Computed values

magnesia (MgO), Lu_Mg, 1 in 27
functional: r²SCAN
cell parameter a: 4.248 Å
⟨d⟩ from the doped site to its 6 NNs: 2.182 Å
volumetric strain based on volume per atom: 3.846 %